Simulation summary

| Compound | Symmetry | System | Theory | Remark | Result |
|---|---|---|---|---|---|
| In5AlN6 | P3m1 | Sn substituting for In (site 1 of 5), 1 in 15 | DFT-PBE | - | lattice constant a 3.504 Å; lattice constant c 17.16 Å; mean distance from the doped site to its 4 nearest neighbours 2.105 Å; change in volume per atom 0.289 % |
| VSc2N3 | P-3m1 | - | DFT-PBE | - | lattice constant a 3.082 Å; lattice constant c 7.556 Å; density 4.884 g/cm³; mean distance to the nearest neighbour 2.164 Å; shortest distance between two atoms 2.114 Å |
| bcc Fe | Im-3m | Mo substituting for Fe, 1 in 32 | DFT-PBE | doubtful | lattice constant a 2.846 Å; mean distance from the doped site to its 8 nearest neighbours 2.495 Å; change in volume per atom 1.590 % |
| NbZrO4 | P-4m2 | yttrium atom occupying a zirconium lattice site (YZr), site fraction 1/4 | DFT-PBE | - | lattice constant a 3.599 Å; lattice constant c 5.242 Å; mean distance from the doped site to its 4 nearest neighbours 2.244 Å; change in volume per atom 1.642 % |